First-principles data

Zn2CaSr3(110) slab (P4mm), 8.1 Å thick film by DFT (PBEsol) => workfunction 2.8 eV
SnAu3Ag(110) slab (C2/c), 9.1 Å thick film by DFT-LDA => workfunction 4.9 eV
BiNbZr3, thin film exposing the (001) face, approximately 11 Å thick, indexed in the ordered unit cell, with Sb on the outermost Bi sites by hybrid DFT (HSE06) => workfunction 4.2 eV
PdBaSi(001) slab (P213), 6.6 Å thick film by DFT (r2SCAN) => workfunction 3.0 eV